Formula & Space group & Case & Theory & Result \\
\hline
triclinic AgMnInS₃ & #1 & (001) in-plane biaxial strain of +2% & PBEsol & volume 22.8 Å³ per atom \\
tetragonal BaMgNF & #129 & - & N12-SX & calculated band gap 3.55 eV \\